Relaxed structures from a DFT study of Cu on Si's site at the C core of the 90° Shockley partial in SiC (F-43m)

They can include metastable forms and reference structures, such as a clean host or a free molecule. Learned potentials proposed many of the starting structures, and made any amorphous part.

The defect in the dipole's cell (C288CuSi287, charge -2, net moment 1 μB), relaxed in r2SCAN:
576
Lattice="15.0888 -15.1411 0.0158 16.9147 15.1411 -0.0209 0 0 12.3218" pbc="T T T"
C 8.447 -7.869 0.012
Si 15.609 -7.254 0.006
C 15.643 -5.364 0.006
C 20.925 -5.39 0.008
Si 22.7 -4.782 0.024
Si 6.599 -4.694 0.009
Si 17.432 -4.735 0.006
C 22.747 -2.916 0.026
C 27.834 -2.909 0.005
C 6.522 -2.801 0.004
C 12.193 -2.82 0
C 17.532 -2.849 0.003
Si 2.871 -2.196 0.009
Si 14.033 -2.196 0.004
Si 19.338 -2.225 0.001
C 2.615 -0.308 0.031
C 14.292 -0.313 0.005
Si 0.807 0.321 0.002
Si 16.098 0.321 -0.003
Si 6.049 0.361 0.015
C 16.282 2.21 0.001
C 27.283 2.174 -0.005
Si 18.093 2.835 0.002
Si 12.827 2.9 0.002
C 18.159 4.73 0.003
C 23.56 4.692 0.018
C 12.868 4.765 0.006
Si 19.962 5.344 0.01
Si 25.359 5.337 0.004
Si 14.632 5.379 0.004
C 9.339 7.242 -0.001
C 19.97 7.25 0.002
C 14.636 7.256 0.006
Si 11.101 7.862 0.02
Si 16.401 7.888 0
Si 21.76 7.884 0.007
C 11.075 9.721 0.048
C 16.362 9.775 -0.005
C 21.73 9.791 -0.005
Si 12.817 10.365 0.004
Si 18.125 10.408 -0.009
C 18.029 12.298 -0.017
Si 10.914 0.502 0.139
Si 23.6 2.736 0.093
Si 24.507 -2.277 0.175
C 25.085 -0.487 0.504
Si 8.814 0.506 1.165
C 26.564 -0.48 1.291
C 9.408 -2.728 1.448
C 13.055 -12.931 1.542
Si 14.811 -12.296 1.547
C 14.741 -10.406 1.546
C 20.032 -10.369 1.53
Si 11.14 -9.786 1.548
Si 16.505 -9.773 1.546
C 11.141 -7.869 1.544
C 16.489 -7.889 1.545
C 21.776 -7.885 1.539
Si 18.259 -7.256 1.545
Si 12.933 -7.247 1.547
C 18.283 -5.382 1.545
C 7.55 -5.292 1.545
C 12.968 -5.346 1.547
Si 20.058 -4.765 1.549
Si 9.366 -4.658 1.507
Si 14.772 -4.727 1.547
C 20.124 -2.904 1.543
C 14.875 -2.836 1.549
Si 26.933 -2.311 1.548
Si 16.697 -2.205 1.543
Si 11.337 -2.149 1.527
C 22.113 -0.485 1.511
C 16.934 -0.321 1.531
Si 18.777 0.299 1.509
Si 30.161 0.314 1.508
C 3.262 2.228 1.531
C 13.649 2.221 1.542
C 18.972 2.192 1.533
C 8.45 2.319 1.466
Si 15.432 2.848 1.543
Si 20.826 2.781 1.541
Si 26.27 2.763 1.546
Si 4.983 2.903 1.516
Si 10.202 2.949 1.525
C 15.498 4.736 1.544
C 20.857 4.7 1.544
C 26.277 4.708 1.532
C 10.221 4.795 1.539
Si 6.698 5.403 1.508
Si 11.991 5.385 1.545
Si 17.282 5.364 1.542
C 17.292 7.258 1.541
C 22.671 7.253 1.547
Si 13.746 7.878 1.546
Si 19.075 7.886 1.54
C 13.71 9.753 1.546
C 19.041 9.786 1.534
Si 15.457 10.399 1.534
Si 20.82 10.429 1.534
C 15.366 12.283 1.52
Si 17.102 12.931 1.52
C 16.883 14.822 1.516
Si 23.546 -7.287 1.553
Si 7.546 -7.231 1.557
C 23.537 -5.445 1.563
Si 25.278 -4.808 1.626
C 3.823 -2.813 1.553
Si 21.9 -2.293 1.56
Si 5.607 -2.144 1.567
C 5.336 -0.257 1.612
C 11.755 -0.297 1.59
Si 3.478 0.343 1.562
Si 13.502 0.329 1.561
C 24.495 2.206 1.628
Si 22.671 5.315 1.568
C 11.988 7.245 1.555
C 25.235 -2.971 1.722
Cu 24 0.168 1.989
C 9.091 -0.275 2.893
Si 27.356 0.278 2.948
Si 8.599 -2.102 3.021
C 29.263 -0.331 3.006
Si 21.393 0.235 3.019
Si 7.579 2.948 3.014
C 7.581 4.8 3.043
Si 14.451 12.924 3.049
C 15.716 -12.927 3.086
Si 17.464 -12.287 3.09
C 12.057 -10.415 3.085
C 17.396 -10.405 3.086
Si 13.834 -9.782 3.085
Si 19.15 -9.762 3.081
C 8.445 -7.876 3.094
C 13.825 -7.885 3.085
C 19.131 -7.894 3.084
Si 15.607 -7.257 3.085
Si 20.895 -7.275 3.082
Si 10.237 -7.228 3.081
C 15.642 -5.368 3.085
C 20.898 -5.425 3.089
C 10.256 -5.297 3.07
Si 22.666 -4.836 3.099
Si 12.08 -4.701 3.086
Si 17.429 -4.738 3.085
Si 6.651 -4.637 3.092
C 22.648 -3.024 3.104
C 17.525 -2.854 3.084
C 27.839 -2.896 3.092
C 12.162 -2.803 3.097
C 6.644 -2.667 3.09
Si 2.863 -2.199 3.086
Si 14.023 -2.19 3.092
Si 19.323 -2.229 3.08
C 2.622 -0.307 3.085
C 14.294 -0.307 3.114
C 19.544 -0.346 3.068
Si 0.818 0.322 3.067
Si 10.865 0.348 3.092
Si 16.108 0.32 3.088
C 21.687 2.138 3.094
C 11.016 2.238 3.061
C 16.289 2.21 3.08
C 27.252 2.178 3.06
C 5.824 2.351 3.067
Si 23.591 2.689 3.139
Si 18.101 2.832 3.075
Si 29.028 2.82 3.057
Si 12.793 2.856 3.077
C 12.848 4.736 3.084
C 18.164 4.731 3.079
C 23.554 4.676 3.128
Si 19.969 5.346 3.081
Si 25.353 5.325 3.077
Si 9.344 5.402 3.074
Si 14.622 5.364 3.083
C 14.629 7.245 3.084
C 9.338 7.252 3.083
C 19.98 7.26 3.079
Si 11.105 7.856 3.099
Si 16.397 7.882 3.08
Si 21.776 7.9 3.083
C 11.085 9.703 3.122
C 16.358 9.77 3.074
C 21.762 9.83 3.073
Si 12.817 10.369 3.089
Si 18.122 10.405 3.071
C 18.023 12.295 3.061
Si 6.014 0.501 3.214
Si 24.302 -2.269 3.288
C 23.726 -0.594 4.015
Si 8.106 0.511 4.25
C 22.219 -0.518 4.494
C 26.703 -0.381 4.542
C 8.44 2.32 4.549
C 13.042 -12.936 4.618
Si 14.807 -12.302 4.625
C 14.737 -10.41 4.627
C 20.031 -10.366 4.63
Si 11.148 -9.782 4.624
Si 16.503 -9.776 4.626
C 11.141 -7.87 4.621
C 16.487 -7.891 4.626
C 21.778 -7.884 4.623
Si 18.257 -7.258 4.624
Si 23.547 -7.28 4.639
Si 7.543 -7.233 4.633
Si 12.934 -7.248 4.623
C 12.969 -5.351 4.622
C 18.279 -5.385 4.627
C 23.543 -5.433 4.647
C 7.548 -5.297 4.631
Si 20.054 -4.774 4.626
Si 9.362 -4.662 4.622
Si 14.773 -4.73 4.625
C 20.11 -2.913 4.632
C 3.805 -2.832 4.621
C 14.879 -2.842 4.626
C 9.4 -2.732 4.619
Si 21.878 -2.337 4.631
Si 26.942 -2.269 4.621
Si 16.696 -2.206 4.624
Si 5.572 -2.145 4.626
C 16.932 -0.322 4.626
Si 3.417 0.334 4.644
Si 13.438 0.341 4.649
Si 18.746 0.305 4.604
Si 30.142 0.31 4.56
C 3.255 2.228 4.62
C 13.638 2.222 4.622
C 18.957 2.198 4.619
Si 15.429 2.845 4.618
Si 20.8 2.8 4.612
Si 26.336 2.805 4.63
Si 4.979 2.909 4.619
Si 10.196 2.903 4.599
C 15.496 4.734 4.622
C 20.847 4.712 4.626
C 26.283 4.716 4.617
C 10.217 4.767 4.609
Si 22.658 5.329 4.637
Si 6.7 5.401 4.594
Si 11.985 5.374 4.626
Si 17.281 5.361 4.619
C 11.986 7.238 4.636
C 17.291 7.253 4.619
C 22.666 7.26 4.629
Si 13.746 7.872 4.625
Si 19.073 7.881 4.618
C 13.712 9.745 4.623
C 19.036 9.778 4.611
Si 15.457 10.399 4.612
Si 20.814 10.42 4.611
C 15.365 12.287 4.596
Si 17.103 12.932 4.597
C 16.887 14.824 4.579
Si 25.298 -4.815 4.677
C 25.276 -2.979 4.724
Si 11.293 -2.152 4.652
C 5.162 -0.282 4.68
C 11.573 -0.268 4.695
C 24.57 2.146 4.75
Si 24.954 0.258 5.001
C 7.824 -0.283 5.96
C 10.27 -5.325 6.15
Si 8.317 -2.137 6.092
C 19.604 -0.343 6.124
C 29.358 -0.338 6.117
Si 21.474 0.242 6.071
Si 27.553 0.26 6.072
C 21.688 2.15 6.147
C 5.875 2.255 6.144
Si 29.041 2.827 6.149
Si 7.589 2.934 6.102
C 7.58 4.788 6.128
Si 9.346 5.389 6.149
C 18.029 12.297 6.142
Si 14.462 12.91 6.137
C 15.712 -12.927 6.167
Si 17.458 -12.286 6.17
C 12.056 -10.413 6.168
C 17.397 -10.399 6.167
Si 13.835 -9.78 6.168
Si 19.149 -9.743 6.163
C 8.443 -7.878 6.175
C 13.823 -7.883 6.166
C 19.137 -7.873 6.164
Si 15.607 -7.256 6.167
Si 20.908 -7.254 6.163
Si 10.239 -7.241 6.162
C 15.641 -5.366 6.168
C 20.927 -5.386 6.169
Si 22.703 -4.781 6.185
Si 6.598 -4.695 6.17
Si 12.088 -4.715 6.162
Si 17.429 -4.736 6.166
C 22.753 -2.907 6.192
C 27.841 -2.913 6.163
C 6.522 -2.802 6.165
C 12.191 -2.822 6.162
C 17.527 -2.85 6.168
Si 2.871 -2.196 6.169
Si 14.031 -2.197 6.165
Si 19.327 -2.225 6.16
C 2.616 -0.309 6.189
C 14.29 -0.314 6.167
Si 0.809 0.321 6.159
Si 16.094 0.321 6.156
Si 6.049 0.361 6.176
C 16.281 2.21 6.161
C 27.272 2.159 6.161
C 11.073 2.346 6.154
Si 18.091 2.836 6.156
Si 23.547 2.751 6.22
Si 12.827 2.9 6.162
C 18.158 4.73 6.162
C 23.549 4.684 6.188
C 12.869 4.765 6.166
Si 19.959 5.345 6.163
Si 25.351 5.327 6.159
Si 14.633 5.378 6.163
C 9.34 7.24 6.159
C 19.969 7.25 6.162
C 14.636 7.256 6.165
Si 11.103 7.857 6.179
Si 16.401 7.887 6.159
Si 21.758 7.885 6.164
C 11.078 9.715 6.205
C 16.362 9.774 6.154
C 21.729 9.791 6.155
Si 12.82 10.362 6.163
Si 18.125 10.407 6.151
Si 24.521 -2.293 6.303
Si 10.914 0.502 6.299
C 25.095 -0.482 6.813
Si 8.814 0.506 7.326
C 26.613 -0.487 7.494
C 9.407 -2.73 7.609
C 8.45 2.319 7.626
C 13.058 -12.934 7.701
Si 14.815 -12.296 7.707
C 14.741 -10.405 7.707
C 20.033 -10.369 7.691
Si 11.13 -9.805 7.709
Si 16.507 -9.772 7.707
C 11.13 -7.884 7.705
C 16.492 -7.885 7.706
C 21.777 -7.885 7.7
Si 12.928 -7.254 7.707
Si 18.263 -7.251 7.705
Si 23.548 -7.29 7.712
Si 7.545 -7.232 7.717
C 12.964 -5.351 7.708
C 18.291 -5.371 7.706
C 23.542 -5.448 7.722
C 7.548 -5.294 7.706
Si 20.069 -4.753 7.708
Si 9.365 -4.66 7.668
Si 14.77 -4.729 7.708
C 20.146 -2.873 7.706
C 3.822 -2.812 7.714
C 14.873 -2.837 7.712
Si 21.927 -2.274 7.718
Si 26.961 -2.327 7.716
Si 16.693 -2.205 7.706
Si 5.607 -2.144 7.727
Si 11.336 -2.15 7.688
C 22.167 -0.385 7.664
C 16.925 -0.319 7.697
Si 3.479 0.343 7.722
Si 13.5 0.329 7.722
Si 18.754 0.307 7.672
Si 30.174 0.312 7.663
C 3.263 2.228 7.692
C 13.649 2.221 7.704
C 18.962 2.197 7.696
Si 26.268 2.724 7.707
Si 15.431 2.849 7.704
Si 20.804 2.798 7.7
Si 4.984 2.904 7.676
Si 10.202 2.948 7.686
C 15.498 4.737 7.704
C 20.85 4.708 7.707
C 26.246 4.67 7.695
C 10.222 4.794 7.7
Si 22.659 5.326 7.726
Si 6.699 5.403 7.669
Si 11.991 5.383 7.706
Si 17.281 5.364 7.703
C 11.989 7.243 7.716
C 17.292 7.258 7.701
C 22.668 7.255 7.708
Si 13.747 7.876 7.707
Si 19.074 7.886 7.7
C 13.712 9.75 7.706
C 19.04 9.785 7.695
Si 15.459 10.396 7.694
Si 20.819 10.43 7.694
C 15.369 12.281 7.68
Si 17.105 12.93 7.68
C 16.891 14.821 7.673
Si 25.289 -4.827 7.781
C 5.336 -0.257 7.773
C 11.754 -0.298 7.751
C 24.384 2.115 7.816
C 25.258 -2.988 7.862
Si 23.92 0.232 8.044
C 9.091 -0.275 9.053
Si 27.421 0.268 9.112
C 15.719 -12.926 9.246
C 12.056 -10.418 9.245
C 17.398 -10.403 9.246
Si 13.835 -9.782 9.246
Si 19.151 -9.76 9.241
C 13.825 -7.885 9.246
C 19.133 -7.89 9.244
Si 15.609 -7.255 9.246
Si 20.898 -7.273 9.242
Si 10.236 -7.23 9.243
C 15.645 -5.366 9.246
C 20.903 -5.42 9.248
C 10.255 -5.299 9.23
Si 12.079 -4.703 9.248
Si 17.433 -4.735 9.246
C 17.532 -2.849 9.245
Si 2.863 -2.199 9.247
Si 19.329 -2.224 9.245
Si 8.599 -2.102 9.181
C 2.624 -0.307 9.245
C 19.546 -0.338 9.226
C 29.296 -0.334 9.165
Si 0.821 0.322 9.227
Si 21.351 0.262 9.2
C 11.016 2.238 9.222
C 16.288 2.212 9.243
C 27.255 2.17 9.216
C 5.824 2.351 9.228
Si 18.097 2.836 9.242
Si 29.035 2.82 9.215
Si 7.58 2.948 9.175
Si 12.793 2.856 9.239
C 12.848 4.736 9.245
C 18.163 4.733 9.243
C 7.582 4.8 9.203
Si 19.965 5.35 9.248
Si 25.354 5.327 9.245
Si 9.345 5.401 9.235
Si 14.622 5.364 9.244
C 14.629 7.245 9.246
C 9.339 7.25 9.244
C 19.979 7.262 9.242
Si 16.397 7.882 9.242
Si 21.773 7.904 9.245
C 16.358 9.77 9.236
C 21.761 9.832 9.234
Si 18.122 10.405 9.233
C 18.024 12.295 9.223
Si 14.461 12.918 9.213
Si 17.465 -12.287 9.251
C 8.443 -7.879 9.254
Si 22.671 -4.843 9.256
Si 6.65 -4.637 9.252
C 22.674 -3.022 9.254
C 27.848 -2.905 9.261
C 12.161 -2.804 9.258
C 6.644 -2.666 9.251
Si 14.021 -2.19 9.254
C 14.29 -0.307 9.276
Si 10.864 0.348 9.253
Si 16.102 0.323 9.253
C 21.665 2.154 9.264
C 23.549 4.688 9.286
Si 11.107 7.853 9.262
C 11.089 9.7 9.287
Si 12.823 10.362 9.254
Si 24.358 -2.345 9.423
Si 6.013 0.5 9.375
Si 23.544 2.758 9.35
C 23.849 -0.512 9.888
Si 8.105 0.511 10.411
C 22.314 -0.508 10.581
C 26.757 -0.372 10.68
Si 30.153 0.311 10.728
C 8.439 2.32 10.71
C 16.892 14.825 10.742
C 13.046 -12.934 10.776
Si 14.809 -12.3 10.784
C 14.739 -10.408 10.786
C 20.031 -10.366 10.791
Si 11.152 -9.779 10.788
Si 16.505 -9.774 10.787
C 11.143 -7.867 10.782
C 16.49 -7.888 10.786
C 21.779 -7.884 10.782
Si 18.26 -7.255 10.785
Si 23.548 -7.281 10.799
Si 7.544 -7.23 10.796
Si 12.936 -7.247 10.785
C 18.286 -5.378 10.787
C 23.543 -5.434 10.807
C 7.548 -5.296 10.791
C 12.971 -5.349 10.782
Si 20.063 -4.767 10.788
Si 25.296 -4.816 10.843
Si 9.363 -4.661 10.783
Si 14.775 -4.729 10.786
C 20.133 -2.897 10.786
C 3.805 -2.831 10.782
C 14.882 -2.841 10.786
C 9.4 -2.731 10.779
Si 21.911 -2.332 10.784
Si 26.945 -2.263 10.789
Si 11.293 -2.152 10.813
Si 16.699 -2.204 10.786
Si 5.572 -2.145 10.788
C 5.162 -0.282 10.842
C 16.935 -0.32 10.785
Si 3.416 0.334 10.805
Si 13.436 0.341 10.811
Si 18.75 0.309 10.777
C 3.255 2.228 10.781
C 13.637 2.223 10.784
C 18.958 2.201 10.785
Si 15.428 2.846 10.782
Si 20.8 2.802 10.802
Si 26.345 2.808 10.792
Si 4.979 2.909 10.78
Si 10.196 2.903 10.76
C 15.495 4.735 10.784
C 20.848 4.713 10.793
C 26.287 4.72 10.777
C 10.217 4.767 10.771
Si 22.658 5.339 10.814
Si 6.7 5.401 10.755
Si 11.985 5.374 10.788
Si 17.281 5.361 10.784
C 11.986 7.238 10.8
C 17.291 7.254 10.781
C 22.665 7.264 10.788
Si 13.746 7.871 10.788
Si 19.073 7.882 10.782
C 13.713 9.743 10.789
C 19.036 9.779 10.773
Si 15.457 10.398 10.776
Si 20.814 10.42 10.773
C 15.367 12.287 10.762
Si 17.105 12.932 10.761
C 25.268 -2.976 10.896
C 11.572 -0.267 10.857
C 24.571 2.151 10.881
Si 25.003 0.265 11.1
C 7.824 -0.282 12.121
Si 27.554 0.275 12.231
C 15.711 -12.926 12.328
Si 17.457 -12.286 12.331
C 12.063 -10.406 12.328
C 17.396 -10.399 12.328
Si 13.838 -9.776 12.328
Si 19.149 -9.744 12.323
C 13.826 -7.879 12.327
C 19.137 -7.874 12.325
Si 20.907 -7.255 12.324
Si 10.243 -7.235 12.324
C 10.272 -5.321 12.31
Si 12.09 -4.712 12.323
Si 8.317 -2.136 12.254
C 19.63 -0.346 12.269
C 29.359 -0.334 12.281
Si 21.561 0.23 12.262
C 21.721 2.141 12.315
C 5.875 2.256 12.305
C 11.072 2.347 12.315
Si 29.044 2.834 12.308
Si 7.589 2.935 12.263
C 7.58 4.789 12.289
Si 9.345 5.39 12.31
Si 14.457 12.914 12.301
